Calculated properties

r2SCAN+rVV10 gives K3LiFeH6 in R-3c, no. 167 a net magnetization of 0.0 μB/atom.
r²SCAN predicts that W2MnCoB2 in Pmn21, no. 31 has an atomic volume of 10 A^3/atom.